Computed values

| Compound | Symmetry | Case | Method | Remark | γ (relative to bulk and molecular H2) [J m-2] |
|---|---|---|---|---|---|
| SiGe | C2/c | (001) surface, 13.9 Å film, hydrogen-capped | LDA | doubtful: it includes the strain energy of another functional's geometry | 0.233 |